Computed values

Crystal; System; Method; Remark; O K-edge absorption onset at a cross section of 0.25 Mb [eV]; Intensity-weighted mean energy of the O K-edge absorption (528–548 eV) [eV]; E_peak (O K-edge XAS, peak 1 of 2) [eV]; hν at the 2nd of 2 O K-edge absorption maxima [eV]
amorphous InGaZnO4; "O atom (neighbours Ga at 1.81 Å (which has 4 O), Zn at 1.86 Å (3 O), Zn at 2.03 Å (4 O); 3.14 Å from the defect) at an O vacancy (charge 0; the missing O was bonded to 1 In, 1 Ga and 1 Zn; nearest metals In at 1.6 Å, Ga at 1.7 Å, Zn at 2.2 Å, Zn at 3.0 Å and Ga at 3.6 Å), 1 eV broadening, energy scale calibrated to ZnO's measured peak"; LAK with a full core hole on r2SCAN geometries; "such values missed their lab check; a learned potential made the glass"; 531.73; 538.65; 534.4; 545.3